{"formula": "monoclinic Ta₄Se₇S", "sg": "Cm", "xc": "PBE+D3(BJ)", "remark": "doubtful", "DOS near E_F (about ±0.4 eV) [states/eV per atom]": 0.627}
{"formula": "orthorhombic TaNbCN", "sg": "Pmm2", "case": "(1,1) superlattice", "xc": "MACE-MPA-0 (machine-learned potential)", "atomic volume [Å³ per atom]": 11.4}
{"formula": "InGaAl2As3Sb", "sg": "P1", "case": "1 + 1 superlattice", "xc": "PBEsol", "m_h* (harmonic average over directions) [m₀]": 0.117}
{"formula": "orthorhombic Ge₂SSe", "sg": "Pmc2₁", "xc": "LDA", "remark": "doubtful: it includes the strain energy of another functional's geometry", "E_f [eV per atom]": -0.25}
{"formula": "SrCaFe2O4", "sg": "P4/mmm", "case": "1 + 1 superlattice", "xc": "PET-OMat-S (machine-learned potential)", "bulk modulus B [GPa]": 97}
{"formula": "Co2NiPtCu4", "sg": "P4mm", "case": "1 + 1 superlattice", "xc": "EAM (force field)", "bulk modulus B [GPa]": 137}
{"formula": "orthorhombic ZrIn", "sg": "Pnma", "xc": "PET-OMAD-S (machine-learned potential)", "E_f [eV per atom]": -0.25}
{"formula": "CuPt-ordered Ga₂SbAs", "sg": "R3m", "xc": "r2SCAN", "remark": "doubtful: it includes the strain energy of another functional's geometry", "E_f [eV per atom]": -0.30}
{"formula": "In₂GaSe₄", "case": "two-dimensional structure, parallel-stacked bilayer, Se on top of Se", "xc": "PBE+D3(BJ)", "DOS near E_F (about ±0.2 eV) [states/eV per atom]": 0.441, "interlayer binding energy E_b of the two sheets [J/m^2]": 0.183}
{"formula": "hexagonal LaScO₃", "sg": "P6₃/mmc", "xc": "LDA", "m_h* (harmonic average over directions) [m₀]": 1.944}
{"formula": "monoclinic AlVSe₄", "sg": "P2/m", "xc": "PBE+D3(BJ)", "E_f [eV per atom]": -0.60}
{"formula": "ScSbSeTe2", "case": "sheet, two layers, turned 180°, Te over Se", "xc": "PBE+D3(BJ)", "theoretical E_g [eV]": 0.00}